1. Cs2PdH4 [I4/mmm]: SevenNet-l3i5 (machine-learned potential) bulk modulus 10 GPa
2. Zn4SbPN6 [Cm]: PET-OMAD-S (machine-learned potential) bulk modulus 158 GPa